Computed values

Calculations on an Al<sub>4</sub>PAs<sub>2</sub>Sb(010) slab in Cm (6.1-Å-thick slab) with HSE06 (remark: doubtful: the step to a band edge, which was taken from another method's bands, may not hold here) yield an ionisation energy of 5.71 eV.
Calculations on Mn incorporated on the Fe sublattice (MnFe) (site 1 of 2) in WFe<sub>2</sub> Laves phase (x_Mn = 12.5%) with PBEsol (remark: doubtful) yield a DOS within ~0.4 eV of E<sub>F</sub> of 1.173 states/eV per atom, a DOS spin polarization near E<sub>F</sub> of 1.76 %, a total spin moment per cell of 3.865 μ_B and a maximum local spin moment of 0.947 μ_B.
With PBEsol, we obtain for the (100) surface of TiNiGe in Pnma (12.4 Å film) a mean nearest-neighbour (NN) spacing of 2.375 angstrom, a film thickness (nucleus to nucleus) of 11.47 angstrom and a shortest interatomic distance of 2.258 angstrom.
With r2SCAN, we obtain for the (100) surface of TiAg in P4/nmm (4.3 Å film) a DOS within ~0.2 eV of E<sub>F</sub> of 1.346 states/eV per atom.